Computed values

r2SCAN+rVV10//rev-vdW-DF2 predicts that Ru–ring bond cleavage in Ru(cyclo[CCH2CH2CHCHCH2CH2CH])(CH2CHCH2)2* on Ru(0001) to give adsorbed Ru(CH2CHCH2)2 and adsorbed cyclo[CCH2CH2CHCHCH2CH2CH] (remark: the same calculation in rev-vdW-DF2 missed its lab check; the barrier may be far too high, as the path may not begin at the reactant's lowest pose) has an activation energy from the adsorbed reactant of 0.80 eV.